Q: What does DFT (r2SCAN) give for V3N [P6322]?
A: The formation energy is -0.78 eV atom⁻¹.

Q: What does PET-MAD-S 1.6 (machine-learned potential) give for orthorhombic Ga2Tl2SeTe3 [Fmm2]?
A: The formation energy is -0.52 eV atom⁻¹.

Q: What does DFT (r2SCAN) give for orthorhombic Mo3Ta [Immm]?
A: The formation energy is -0.13 eV atom⁻¹.

Q: What does hybrid DFT (HSE06) give for rhombohedral CuYS2 [R-3m]?
A: The formation energy is -1.56 eV atom⁻¹.